| compound | symmetry | system | theory | remark | result |
|---|---|---|---|---|---|
| Σ77 (645)[11-2] symmetric tilt grain boundary in bcc Mo | - | - | DFT (r2SCAN) | not checked against measurements | work of separation of the interface 4.47 J m⁻² |
| low-density amorphous InGaZnO4 (5.53 g/cm³) | - | O atom (bonded to 1 Ga and 3 Zn at 1.91 to 2.19 Å), pristine structure from quench run 5 | LAK on r2SCAN geometries | such values missed their lab check; a learned potential made the glass | oxygen-17 quadrupolar coupling C_Q 4.02 MHz |
| β-Ga2O3 | C2/m | Ir on Ga's site, on the 4i site with 6 O neighbours at a mean 2.00 Å, in the growth that favours it most, with chemical potentials relative to the elements of 0 eV for Ir and -3.08 eV for Ga | r2SCAN with HSE06 band edges | an unsure finite-size correction; not checked against measurements | ΔEf(q = +4) with the Fermi energy at the VBM -2.52 eV |
| neutral H atom interacting with a neutral Zr atom in vacuum | - | lowest potential curve found, separated-atom asymptote set to zero | scalar-relativistic ωB97M-V | not checked against measurements | potential energy of interaction with the atoms 0.6 Å apart 64.62 eV; potential energy of interaction with the atoms 0.7 Å apart 38.35 eV; potential energy of interaction with the atoms 0.8 Å apart 23.15 eV; potential energy of interaction with the atoms 0.9 Å apart 13.96 eV; potential energy of interaction with the atoms 1 Å apart 8.163 eV; potential energy of interaction with the atoms 1.1 Å apart 4.357 eV |
| substitutional Ni on one Si site 0.4 Å below the Si-terminated TaSi2(10-12) surface | - | - | rev-vdW-DF2 | - | height of Ni relative to the top atomic plane of the clean surface -0.48 Å; off-site relaxation distance of nickel 0.19 Å; r(Ni–nearest Si) 2.36 Å; r(Ni–nearest Ta) 2.56 Å; Ni Bader charge -0.47 e; maximum host-atom displacement 0.60 Å |
| a shorted capacitor of wurtzite GaN (0001) between RhAl(110) electrodes | - | 8 cation planes thick, CsCl-type RhAl strained to fit the film, abrupt single-domain model | RPBE on r2SCAN+rVV10 geometries | the same calculation in r2SCAN+rVV10 missed its lab check; the electrode is strained by up to 7.4%; includes any change in the interface's bonding | electron barrier with polarization pointing away from the electrode minus that with it pointing toward the electrode -0.69 eV |
| substitutional Au on the Se site in freestanding InSe monolayer | - | - | hybrid DFT (HSE06) | such values missed their lab check | E(0/−) - E_VBM 2.11 eV; E_CBM - E(0/−) 0.16 eV; position of the 0/-1 defect transition level relative to E_vac -4.32 eV |
| a-TiO2 (4.1 OH/nm²) | - | tricarbonyl(trimethylenemethane)ruthenium adsorbed on a full inhibitor layer of butanethiol (bound by BuSH + OH* → C4H9S* + H2O; 2.7 per nm²), slab cell with a surface area of 1.46 nm² | r2SCAN+rVV10 | not checked against measurements; one patch of a glass that a learned potential made | E_ads of the molecule (negative = bound) -0.76 eV |
| reaction W(Cp)* + H* → W* + CpH* on W(110) | - | - | optB88-vdW//rev-vdW-DF2 | the same calculation in rev-vdW-DF2 missed its lab check; the saddle is only one stage's, and another may be higher; DFT didn't follow the whole path | activation energy relative to the separately adsorbed reactants 1.64 eV |
| isolated slab with 6 metal-atom layers built from bulk P21/c Hf0.5Zr0.5O2 in the (010) orientation | - | hafnium and zirconium occupying alternate planes, 4 H2O added to each face of the 27 Å² cell | PBEsol on r2SCAN+rVV10 geometries | not checked against measurements; some molecules are loosely bound and turn easily; sensitive to the arrangement of H | absolute vacuum-level difference between the two surfaces 1.17 eV |
| Zr2TlC | P63/mmc | r2SCAN structure | HSE06 + Boltzmann transport with a constant mean free path | not checked against measurements | [ρ(B) − ρ(0)]/ρ(0) (orbital, B ⊥ J, mean of three axes, Bλ = 100 T nm) 2.4 %; [ρ(B) − ρ(0)]/ρ(0) (orbital, B ⊥ J, mean of three axes, Bλ = 1000 T nm) 48 %; longitudinal orbital magnetoresistance Δρ/ρ at Bℓ = 100 T nm, averaged over three axes 0.41 %; longitudinal orbital magnetoresistance Δρ/ρ at Bℓ = 1000 T nm, averaged over three axes 6.5 % |
| cluster of 6 Ti atoms on the clean Ta termination of θ-TaN(0001) | - | unreacted adsorbed state | r2SCAN+rVV10 | this method missed its lab check; a larger cell may hold a lower, longer shape; the slab's magnetism may be an artefact | energy of the heaped or upright form less the flat-lying form 1.53 eV |